Calculated properties

At the r²SCAN+D3(BJ)-ATM level, NaLiSn2Br6 [R3] (remark: without LO-TO splitting) shows a top zone-centre optical mode of 221 cm⁻¹.

According to r2SCAN meta-GGA, tetragonal RbKLi2Se2 [P4mm, no. 99] (+3% (110) biaxial strain) (remark: without LO-TO splitting) has a top zone-centre optical mode of 355 cm⁻¹.

At the DFT-LDA level, cubic TiRu2In [Fm-3m, no. 225] (remark: without LO-TO splitting) shows a top zone-centre optical mode of 220 cm⁻¹.

According to PET-OMAD-S (machine-learned potential), tetragonal ZrNi2Si2 [I4/mmm, no. 139] (7.5 GPa) (remark: without LO-TO splitting) has a top zone-centre optical mode of 538 cm⁻¹.

According to GFN1-xTB (tight binding), B2NP [R3m] (remark: without LO-TO splitting) has a top zone-centre optical mode of 953 cm⁻¹.

At the DFT (PBEsol) level, VNbSiGe [Pmm2] (remark: without LO-TO splitting) shows a top zone-centre optical mode of 376 cm⁻¹.

At the r2SCAN meta-GGA level, orthorhombic CsAg2Br3 [Immm, no. 71] (remark: without LO-TO splitting) shows a top zone-centre optical mode of 147 cm⁻¹.

According to r2SCAN meta-GGA, Zr2AuAs4 [P-4m2] (on the lattice of Zr2CuAs4) (remark: without LO-TO splitting) has a top zone-centre optical mode of 242 cm⁻¹.

At the MACE-MPA-0 (machine-learned potential) level, orthorhombic Nb2Pd3 [Immm, no. 71] (+3% strain applied along the [010] axis) (remark: without LO-TO splitting) shows a top zone-centre optical mode of 181 cm⁻¹.

According to HSE06 hybrid DFT, tetragonal ScAg2Si2 [I4/mmm, no. 139] (keeping the EuAg2Si2 lattice) (remark: without LO-TO splitting) has a top zone-centre optical mode of 473 cm⁻¹.

At the HISS level, tetragonal BeZn4S5 [I-4m2, no. 119] (+2.4% biaxial strain in (001), no Poisson relaxation) (remark: without LO-TO splitting) shows a top zone-centre optical mode of 554 cm⁻¹.

At the PET-OMAD-S (machine-learned potential) level, tetragonal MgGa2PbN4 [I-42m, no. 121] (remark: without LO-TO splitting) shows a top zone-centre optical mode of 592 cm⁻¹.

According to DFT (PBEsol), YNiInSi2 [I-4m2] (remark: without LO-TO splitting) has a top zone-centre optical mode of 467 cm⁻¹.

According to PET-OMat-S (machine-learned potential), tetragonal Ti3Mo2Pt [P4/mmm, no. 123] (6 GPa) (remark: without LO-TO splitting) has a top zone-centre optical mode of 289 cm⁻¹.

According to SevenNet-0 (machine-learned potential), orthorhombic Sb4O4TeS [Cmmm, no. 65] (remark: without LO-TO splitting) has a top zone-centre optical mode of 408 cm⁻¹.

At the DFT (PBEsol) level, BeZnSe2 [Pna21] (at 6 GPa) (remark: without LO-TO splitting) shows a top zone-centre optical mode of 569 cm⁻¹.

At the r2SCAN meta-GGA level, tetragonal Hg2SnSiAs4 [I-4, no. 82] (remark: without LO-TO splitting) shows a top zone-centre optical mode of 362 cm⁻¹.

According to DFT-LDA, Pb3SnS4 [R-3m] (at 2 GPa) (remark: without LO-TO splitting) has a top zone-centre optical mode of 245 cm⁻¹.

According to HSE06 hybrid DFT, trigonal MgLaAg2Cu2 [P-3m1, no. 164] (remark: without LO-TO splitting) has a top zone-centre optical mode of 219 cm⁻¹.

According to r2SCAN meta-GGA, MgCdSSe [Pmm2] (at 1.5 GPa) (remark: without LO-TO splitting) has a top zone-centre optical mode of 351 cm⁻¹.

According to SevenNet-0 (machine-learned potential), orthorhombic Sc2HfSe4 [Cmmm, no. 65] (remark: without LO-TO splitting) has a top zone-centre optical mode of 217 cm⁻¹.

At the DFT (PBEsol) level, trigonal SrRuTeO6 [P312, no. 149] (remark: without LO-TO splitting) shows a top zone-centre optical mode of 659 cm⁻¹.

At the r2SCAN meta-GGA level, GeSiO4 [C2221] (remark: without LO-TO splitting) shows a top zone-centre optical mode of 1120 cm⁻¹.

According to r2SCAN meta-GGA, tetragonal MnFeZn4 [P4/mmm, no. 123] (remark: without LO-TO splitting) has a top zone-centre optical mode of 238 cm⁻¹.